Simulation summary

Calculations on Hᵢ in monoclinic V₃Ta₂C₄ [C2/m, #12] with r2SCAN yield a ΔM_tot of the cell on adding one H atom of 0.00 μB. With r2SCAN, we obtain for cubic Laves phase Al₂Sc a heat of formation of -0.53 eV per atom. As measured, it has a formation enthalpy of -141.6 kJ/mol (reaction calorimetry). With r2SCAN, we obtain for rhombohedral Fe₃Si₂ [R-3m, #166] an E_form of the lowest-energy stoichiometric antisite pair of 1.96 eV. Calculations on tetragonal Zn₃LaSi [I4mm, #107] with PBEsol yield a V/N of 18.2 A^3/atom. With r2SCAN, we obtain for monoclinic BiCsO₂ [C2/c, #15] a heat of formation of -1.45 eV per atom. Calculations on orthorhombic ScYCaO₄ [Pnma, #62] with the study of doping limits (r2SCAN, against HSE06's band edges) yield a p-type pinning energy relative to the VBM of 1.67 eV and an n-type dopability limit below the conduction-band minimum (CBM) of 0.37 eV. With r2SCAN+rVV10, we obtain for the (11-20) facet of trigonal Fe₅Ge [P-3m1, #164] an electron work function of 4.79 eV. With r2SCAN+rVV10, we obtain for carlfriesite (CaTe₃O₈) a D_calc of 5.80 g/cm3, an E_hull (compound itself excluded from the hull) of -38 meV per atom and a cohesive energy of 4.31 eV per atom. Experiment gives it a density of 5.699 g/cm³ (carlfriesite, calculated from cell, X-ray). Calculations on monoclinic K₂Sb₄O₁₁ [C2/m, #12] with an optimally tuned hybrid with spin-orbit coupling yield a calculated electronic band gap of 5.03 eV. With r2SCANh, we obtain for BiCuTe2 [P3m1] a calculated electronic band gap of 1.14 eV. Calculations on Nb6OsAl [Pm-3] with r2SCAN yield a heat of formation of -0.30 eV per atom. Calculations on Ti_{In} in zinc blende InP with the study of a defect (r2SCAN, against HSE06's band edges) yield an E_form (mid-gap Fermi level, growth conditions favoring the defect) of 1.57 eV.